DFT results

crystal, symmetry, theory, remark, energy of formation [eV per atom]
Ni4SrO8, R-3m, PBEsol, -, -1.2
Ca2Mn3O8, C2/m, r²SCAN, not the ground state, -2.5
Al2Ru3Mo, P4/mmm, HSE06, doubtful: it includes the strain energy of another functional's geometry, -0.6
Ag2MgSiS4, I-42m, PET-MAD-S 1.6+D3(BJ) (machine-learned potential), -, -0.8
Mo4VSi3, I4/mcm, HSE06, doubtful: it includes the strain energy of another functional's geometry, -0.5
SnMg2Cs4Si, Amm2, PBEsol, -, -0.1
Hg2Cd3SeS4, Imm2, PET-MAD-S 1.6 (machine-learned potential), -, -0.6
ordered Ga0.75Al0.25Se, P3m1, PET-MAD-S 1.6+D3(BJ) (machine-learned potential), -, -0.7
Ge5Se6, C2/m, r²SCAN, -, -0.1
Sr2CdTeO6, C2/m, mBEEF, doubtful: it includes the strain energy of another functional's geometry, -2.2
Tl2SiSe3, P-1, SOGGA, -, -0.4
cubic double perovskite TaScBa2O6, -, MACE-MPA-0 (machine-learned potential), -, -3.3